Calculated properties

InAlS3 (Cmc21) by r2SCAN+rVV10 -> density of states effective mass of holes 4.9 m0, effective density of states for holes at T = 300 K 2.7e+20 cm^-3, energy separation between the two highest valence bands 0.06 eV
C6H5Cl2NaO4S (P21/c) by r2SCAN+rVV10 -> density of states effective mass of holes 9.0 m0, effective density of states for holes at T = 300 K 6.8e+20 cm^-3, energy separation between the two highest valence bands 0.00 eV
Cd3In2F8 (C2/m) by r2SCAN+rVV10 -> density of states effective mass of holes 3.0 m0, effective density of states for holes at T = 300 K 1.3e+20 cm^-3, energy separation between the two highest valence bands 0.67 eV
bismuth telluride (C2/m, monoclinic) by r2SCAN+rVV10 -> density of states effective mass of holes 0.71 m0, effective density of states for holes at T = 300 K 1.5e+19 cm^-3, energy separation between the two highest valence bands 0.13 eV